Calculated properties

According to GGA-PBEsol, hexagonal Laves phase TaCr2 (under an applied pressure of 5 GPa) has an electronic DOS in a window of about ±0.4 eV centered on the Fermi energy of 0.938 states/eV per atom.

According to PBE+D3(BJ), trigonal platinum diantimonide (P-3m1) has an electronic DOS in a window of about ±0.4 eV centered on the Fermi energy of 0.462 states/eV per atom.

At the GGA-PBE level, monoclinic WPtS2Te2 (Cm) shows an electronic DOS in a window of about ±0.4 eV centered on the Fermi energy of 0.348 states/eV per atom.

At the r²SCAN level, tetragonal MgRuSn4 (I4/mcm) (+2.4% biaxial strain parallel to (001), zero out-of-plane strain) (remark: doubtful) shows an electronic DOS in a window of about ±0.4 eV centered on the Fermi energy of 0.255 states/eV per atom.

According to GFN1-xTB (tight binding), NbTi3O8 (C2/m) (+1.2% biaxial strain in the (100) plane) (remark: doubtful: the average over energy may be far from the value at the Fermi level itself, and can even change the other way) has an electronic DOS in a window of about ±0.4 eV centered on the Fermi energy of 0.404 states/eV per atom.

According to TPSS, hexagonal MgCr6Al2GaAs3 (P-6m2) (-1% (0001) biaxial strain) has an electronic DOS in a window of about ±0.4 eV centered on the Fermi energy of 0.656 states/eV per atom.

At the GGA-PBE level, orthorhombic HfZrN2 (Pmmn) shows an electronic DOS in a window of about ±0.4 eV centered on the Fermi energy of 0.249 states/eV per atom.

According to BLYP, orthorhombic MnFe2Ni9 (Cmmm) has an electronic DOS in a window of about ±0.4 eV centered on the Fermi energy of 0.763 states/eV per atom, a spin polarization near the Fermi level of -39.59 % and a largest local magnetic moment (spin contribution) of 3.125 μ_B.